GGA-PBEsol gives Hf4C2SbP (P-6m2) a formation energy from the elements of -1.00 eV atom⁻¹. BLYP gives orthorhombic W2IrPt (Cmmm) a formation energy from the elements of -0.21 eV atom⁻¹. rSCAN predicts that cubic TiAuAl (F-43m) has a formation energy from the elements of -0.50 eV atom⁻¹. rev-vdW-DF2 predicts that trigonal Nb2SnS2Se4 (P3m1) has a formation energy from the elements of -0.71 eV atom⁻¹.